Simulation summary

Formula	Space group	Case	Method	Result	measured
tantalum iron phosphide (Ta₄FeP)	No. 124	Pt atom occupying a Fe lattice site (Pt_Fe), 1 in every 4 substituted	GGA-PBEsol	N(E) within ~0.4 eV of EF 0.821 states/eV per atom	-
Ti-Nb compound TiNb₂	No. 139	neutral Ti vacancy (V_Ti), 27-site supercell	r²SCAN	maximum atomic displacement in the host lattice 0.219 Å	-
Y-Au-Zn-Ga compound Y₂Au₄ZnGa₃	No. 115	-	GGA-PBEsol	N(E) within ~0.4 eV of EF 0.483 states/eV per atom	-
Ge1 Pt1 Si1 Ti2	No. 26	-	GAM	calculated band gap Eg 0.0 eV	-
3C-aluminum nitride	-	-	HSE	calculated max. energy gap near EF 4.546 eV; calculated HOMO-LUMO gap 4.546 eV	band gap = 5.34 eV (zincblende)
As1 Nb11 Te4	No. 8	-	r2SCAN-L	N(E) within ~0.4 eV of EF 0.603 states/eV per atom	-
C1 Hf2 N3 Ti2	No. 123	-	r²SCAN	N(E) within ~0.4 eV of EF 0.357 states/eV per atom	-
strontium niobium oxide (SrNb₅O₈)	No. 83	neutral O vacancy (V_O) (site 2 of 2), 28-site supercell	HISS	N(E) within ~0.4 eV of EF 0.128 states/eV per atom	-
cesium lead bromide (Cs₂PbBr₄)	No. 12	(1 0 0) facet, 18.7 Å slab	TASK	VBM depth below vacuum 5.6 eV	-
Sc12TiAl3	P4/mmm	La substituting for Sc (site 1 of 5), 1 in 24	HSE	substitution energy 0.3 eV	-
CaPd4In2Sn	R-3m	Ge substituting for Sn, 25% Ge	r2SCAN+D3(BJ)-ATM	N(E) within ~0.4 eV of EF 0.337 states/eV per atom	-
Ge1 In1 Te3	No. 162	2D form, 2L	HSE12	VBM depth below vacuum 5.8 eV	-
Ge3 O9 Ti1 Zr2	No. 143	B atom occupying a Ge lattice site (B_Ge) (site 2 of 3), 1 in every 9 substituted	r²SCAN	substitution energy 0.6 eV	-
Zr-Zn-Al compound Zr₂ZnAl	-	thin film exposing the (100) face, thickness ≈ 11 Å, indexed as {110} in the underlying tetragonal cell, Ga substituted for the outermost Al	HSE	calculated band gap Eg 0.0 eV	-
Ga2Al3N5	C2/m	(010) surface, 8.2 Å film	r²SCAN	electron affinity 2.3 eV	-
Sr-Au-Ag compound Sr₅Au₂Ag	No. 69	In atom occupying an Au lattice site (In_Au), 1 in every 8 substituted	HSE12s	N(E) within ~0.4 eV of EF 0.631 states/eV per atom	-